Calculated properties

formula & space group & case & theory & remark & result \\
\hline
ordered Ba0.75Ca0.25Te & Cmmm, No. 65 & - & PET-OMAD-S (machine-learned potential) & - & volume 39 Å³ per atom \\
RuAl7 & Cmmm, No. 65 & - & PET-MAD-S 1.6 (machine-learned potential) & without LO-TO splitting & highest zone-center phonon frequency 361 cm⁻¹ \\
Hf4N2AsTe & P-6m2, No. 187 & fixed Hf4C2AsTe cell & DFT (r2SCAN) & - & mean distance to the nearest neighbour 2.448 Å; mean distance from the N site to its 6 nearest neighbours 2.313 Å \\
ZrPd2Au & Fmmm & - & DFT (r2SCAN) & - & lattice constant a 5.740 Å; lattice constant b 5.747 Å; lattice constant c 8.106 Å; density 12.45 g/cm³; mean distance to the nearest neighbour 2.869 Å; mean distance from Au to its 12 nearest neighbours 2.870 Å \\
SrS2 (strontium disulfide) & Immm, No. 71 & - & DFT (r2SCAN) & - & formation energy -1.6 eV per atom \\
RuMoCN & Amm2, No. 38 & - & BEEF-vdW & - & formation energy 0.2 eV per atom \\
OsSi2 (osmium disilicide) & Fm-3m, No. 225 & - & MACE-MPA-0 (machine-learned potential) & without LO-TO splitting & highest zone-center phonon frequency 287 cm⁻¹ \\
Ta2NbTiN4 & Pmm2, No. 25 & - & DFT (r2SCAN) & - & electron-phonon coupling constant λ 0.353; electrons' mean free path at 300 K 4.961 nm \\
SrAlSnH & P3m1, No. 156 & - & r2SCAN+D3(BJ) & - & volume 22 Å³ per atom \\
IrPt2Al2 & P-3m1, No. 164 & - & DFT (r2SCAN) & - & lattice constant a 4.107 Å; lattice constant c 5.172 Å; density 13.99 g/cm³; mean distance to the nearest neighbour 2.515 Å; shortest distance from Al to its first shell of neighbours 2.508 Å; longest distance from Al to its first shell of neighbours 3.003 Å \\
NbOsBi & F-43m, No. 216 & - & PET-OMat-S (machine-learned potential) & - & longitudinal speed of sound in a polycrystal 4.298 km/s; transverse speed of sound in a polycrystal 2.126 km/s; elastic Debye temperature 255.6 K \\
ordered ZnSe0.8Te0.2 & I-4m2, No. 119 & +2% biaxial (100) strain at constant perpendicular cell length & hybrid DFT (HSE06) & - & computed band gap 1.7 eV \\
ordered GaP0.8Sb0.2 & Cm, No. 8 & - & GFN1-xTB (tight binding) & without LO-TO splitting & highest zone-center phonon frequency 334 cm⁻¹ \\
Ir2CdGa & P4/mmm, No. 123 & - & MACE-MPA-0 (machine-learned potential) & doubtful: it relaxed to a cell whose proportions differ from the given one's by over 8% & shear modulus (Hill average) 63.48 GPa; Young's modulus (Hill average) 169.0 GPa; elastic constant C11 311.4 GPa; elastic constant C12 91.11 GPa; elastic constant C13 145.8 GPa; elastic constant C33 167.0 GPa \\
InNiSb & F-43m, No. 216 & - & r2SCAN+rVV10 & - & formation energy -0.2 eV per atom \\
GeSi3C3Sn & R3m, No. 160 & - & hybrid DFT (HSE06) & - & bulk modulus 137 GPa \\